{"compound": "tetragonal NiPd2Fe", "space_group": "P4/mmm", "method": "TM", "magnetic moment [Bohr magnetons per atom]": 1.15}
{"compound": "rhombohedral MgY2CoO6", "space_group": "R-3", "method": "DFT-r2SCAN", "unit cell dimension a [Å]": 5.394, "unit cell dimension c [Å]": 12.61, "theoretical density [g/cm3]": 5.599, "nearest-neighbor distance averaged over all atoms [Å]": 1.950, "minimum distance between any two atoms [Å]": 1.860}
{"compound": "monoclinic Ca5P8", "space_group": "C2/m", "system": "La at the Ca position (La_Ca) (site 1 of 3), 1 out of 10", "method": "DFT-r2SCAN", "unit cell dimension a [Å]": 6.911, "lattice parameter b [Å]": 11.96, "unit cell dimension c [Å]": 7.472, "average distance from the impurity site to the 8 nearest atoms [Å]": 3.070, "change in average atomic volume [%]": 0.604}
{"compound": "(1 0 0) tetragonal Ni5Ga2Sb surface", "space_group": "I4/mmm", "system": "thickness t = 5.6 Å", "method": "DFT-r2SCAN", "WF [eV]": 4.64}
{"compound": "SrPd4Si", "space_group": "Pmma", "system": "Y substituting for Sr, 1 in 4", "method": "DFT-PBEsol", "substitutional energy [eV]": -1.03}
{"compound": "trigonal ordered Cd0.875Hg0.125S0.75Te0.25", "space_group": "P3m1", "system": "neutral S vacancy (V_S) (site 2 of 6), 48-atom supercell, elemental reference states", "method": "vdW-DF-cx", "remark": "doubtful: it includes the strain energy of another functional's geometry", "defect formation enthalpy ΔHf [eV]": 2.69}
{"compound": "orthorhombic Pd2Au5Zn", "space_group": "Pbam", "system": "neutral Zn vacancy (V_Zn), 32-atom supercell, elemental reference states", "method": "DFT-HSE06", "remark": "doubtful: it includes the strain energy of another functional's geometry", "defect formation enthalpy ΔHf [eV]": 1.99}
{"compound": "orthorhombic La2Rh3AuSb4", "space_group": "C222", "system": "Zr at the La position (Zr_La), 1 out of 6", "method": "mTASK", "electronic density of states near the Fermi level (within about 0.4 eV) [states/eV per atom]": 0.370}
{"compound": "SrCaRhGa", "space_group": "R3m", "system": "(11-20) surface, 6.4 Å film", "method": "DFT-r2SCAN", "specific surface energy [J/m^2]": 0.80}
{"compound": "trigonal La10ZnAgPb6", "space_group": "P-31m", "method": "DFT-HSE06", "transverse acoustic velocity vT in polycrystalline form [km s⁻¹]": 1.749, "elastic Debye temperature θD [K]": 181.9}
{"compound": "monoclinic ZnN6", "space_group": "C2", "system": "neutral N vacancy (V_N) (site 8 of 8), supercell of 42 atoms", "method": "SCAN+rVV10", "total spin magnetic moment of the cell [Bohr magnetons]": 0.999, "maximum atom-resolved spin moment [Bohr magnetons]": 0.294}
{"compound": "SrTa2O6", "space_group": "P-31m", "system": "(10-11) surface, 10.4 Å film", "method": "HSEsol+SOC", "EA [eV]": 2.31}
{"compound": "(0 0 1) monoclinic ordered Cd0.5Zn0.5GeO3 surface", "space_group": "C2/c", "system": "thickness t = 5.3 Å", "method": "DFT-PBEsol", "specific surface energy [J/m^2]": 1.30}
{"compound": "tetragonal Ta5RhPt4", "space_group": "P4/mmm", "system": "neutral Pt-on-Rh antisite defect (Pt_Rh), supercell of 40 atoms", "method": "r²SCAN+D3(BJ)-ATM", "electronic density of states near the Fermi level (within about 0.4 eV) [states/eV per atom]": 0.576}
{"compound": "monoclinic Co2Au10In3Sn", "space_group": "Cm", "method": "DFT-HSE06", "electronic density of states near the Fermi level (within about 0.4 eV) [states/eV per atom]": 0.258, "electron spin polarization in an energy window around EF [%]": -2.41, "maximum atom-resolved spin moment [Bohr magnetons]": 2.007}
{"compound": "rhombohedral ordered Cs2K0.5Li0.5FeF6", "space_group": "R-3m", "system": "Mn at the Fe position (Mn_Fe), 1 out of 4", "method": "DFT-HSE06", "remark": "doubtful: it includes the strain energy of another functional's geometry", "substitutional energy [eV]": -0.11}
{"compound": "tetragonal Ru3IrNiAl5", "space_group": "P4mm", "system": "Pt at the Ni position (Pt_Ni), 1 out of 4", "method": "MACE-MPA-0 (machine-learned potential)", "substitutional energy [eV]": -0.80}
{"compound": "monoclinic Y4AsP2", "space_group": "P21/m", "method": "TASK", "electronic density of states near the Fermi level (within about 0.4 eV) [states/eV per atom]": 0.448}
{"compound": "tetragonal YB4", "space_group": "P4/mbm", "system": "In at the Y position (In_Y), 1 out of 8", "method": "DFT-r2SCAN", "electronic density of states near the Fermi level (within about 0.4 eV) [states/eV per atom]": 0.126}
{"compound": "monoclinic Rh3PtTe8", "space_group": "C2/m", "method": "DFT-r2SCAN", "electronic density of states near the Fermi level (within about 0.4 eV) [states/eV per atom]": 0.428}
{"compound": "InSiTe3", "system": "neutral Te vacancy (V_Te) in a sheet, supercell of 30 atoms", "method": "DFT-HSE06", "remark": "doubtful", "EA [eV]": 4.10}
{"compound": "TaPt3Se6Te2", "space_group": "P3m1", "method": "HSE06+D3(BJ)", "remark": "doubtful: it relaxed to a cell whose proportions differ from the given one's by over 8%", "electronic density of states near the Fermi level (within about 0.4 eV) [states/eV per atom]": 0.298}
{"compound": "tetragonal NiAu4Ag", "space_group": "P4/mmm", "method": "DFT-PBEsol", "V/N [Å³ per atom]": 15.8}
{"compound": "Pt3Ag7", "system": "slab model of the (110) surface, film thickness ~9 Å, {111}-oriented with respect to the parent cubic axes, Hg in place of the outermost Ag", "method": "DFT-HSE06", "WF [eV]": 4.60}